Calculated properties

According to r²SCAN+rVV10//rev-vdW-DF2, OH adsorbed on Al-terminated D023-ZrAl<sub>3</sub>(110) (remark: the same calculation in rev-vdW-DF2 missed its lab check) has a formation energy w.r.t. H<sub>2</sub>O(g) + H<sub>2</sub>(g) of -1.80 eV. According to PBEsol on rescaled r²SCAN geometries, a free-standing (10-10) slab, 0.44 nm thick, of trigonal Al<sub>3</sub>Pt<sub>2</sub> (P-3m1, #164) (thickness 4 atomic layers, two Al-terminated surfaces, T = 300 K, I ∥ [1-210]) (remark: not checked against measurements; very sensitive to the Fermi level) has a G<sub>ball</sub>/W (ΔE<sub>F</sub> = -0.2 eV) of 1.71 G₀/nm, a G<sub>ball</sub>/W (ΔE<sub>F</sub> = -0.1 eV) of 1.16 G₀/nm, a G<sub>ball</sub>/W (ΔE<sub>F</sub> = +0.1 eV) of 4.11 G₀/nm and a G<sub>ball</sub>/W (ΔE<sub>F</sub> = +0.2 eV) of 4.24 G₀/nm. According to transition-state theory on HSE06-D3(BJ)//r²SCAN+rVV10 with a ωB97M-V cluster correction, the etch step (*Ge)(*GeH)2GeH + H2(g) → (*GeH)2GeH2 + *GeH (H2 breaking the Ge-Ge back bond) on Ge(110), with one H on each top Ge atom (1.36 nm² cell) (remark: r2SCAN+rVV10 missed its lab check on barriers) has a log₁₀[r(1 Torr, 25 °C)/s⁻¹] for reaction from the gas phase (r per free site) of -40.0, a log₁₀[r(1 Torr, 250 °C)/s⁻¹] for reaction from the gas phase (r per free site) of -20.7 and a log₁₀[r(1 Torr, 600 °C)/s⁻¹] for reaction from the gas phase (r per free site) of -10.4. According to PBEsol, the point defect Fe<sub>Si</sub> in zinc-blende Ge<sub>0.5</sub>Si<sub>0.5</sub> (ordered model, q = -2, spin moment 4 μ<sub>B</sub>) (remark: its small supercell probably lowers the symmetry) has a radial distance R of the 4 nearest Ge atoms from Fe of 2.33 Å.